DFT results

PBEsol predicts that Bi4Ta2O11 (P-1) (remark: doubtful: two programs disagree under PBEsol) has an electron effective mass of 2.86 m_0.
MACE-MPA-0 (machine-learned potential) gives In3Sc5 (P6_3/mcm, No. 193) (remark: without LO-TO splitting) a highest optical phonon frequency at Γ of 233 cm⁻¹.
r2SCAN gives As2Ta (C2/m, No. 12) (biaxially strained by +1% in the (001) plane) a volume of 18.3 Å3/atom.
PBEsol gives CrTe (I-4m2, No. 119) (remark: not the ground state) a unit-cell parameter a of 4.931 Å, a length of lattice vector c of 4.128 Å, a density of 5.942 g/cm^3 and an avg. NN distance r_NN of 2.673 Å.
rev-vdW-DF2 predicts that MoReS4 (P-6m2) has a volume of 17.7 Å3/atom.
r2SCAN predicts that Ge4PbSe3Te2 (I4mm, No. 107) (remark: doubtful: the gap is so narrow that the bands may be inverted) has an orientationally averaged effective hole mass (harmonic average) of 0.095 m_0.
PBEsol predicts that Sr9Te2SeC9 (P-62m) has an orientationally averaged effective hole mass (harmonic average) of 0.562 m_0.
PBEsol+DMFT predicts that As2CrMo (Pmc2_1, No. 26) (external pressure of 12 GPa) has a long-time d-shell moment in the paramagnet (maximum over sites) of 0.628 Bohr magnetons, a largest instantaneous d-shell magnetic moment of 2.062 Bohr magnetons and an effective mass enhancement of 1.425.
vdW-DF-C09 predicts that TiPtTe4 (P2/m) (remark: doubtful: it includes the strain energy of another functional's geometry) has a heat of formation of -0.39 eV/atom.
PBEsol predicts that BaCl6Te (C2, No. 5) has a calculated direct gap E_g,dir of 2.129 eV.
rev-vdW-DF2 predicts that Sb2Se2Te (R3m, No. 160) (+1.5% [11-20]/[1-100] shear strain) has a strain-induced change in total energy of 0.625 meV/atom and a shearing stress (τ) of 0.463 GPa.
r²SCAN0 gives Hf3PtSe8 (P1, No. 1) (P1-type ordering) (remark: doubtful: a label or description may not fit the structure that was computed) a calculated E_gap of 1.56 eV.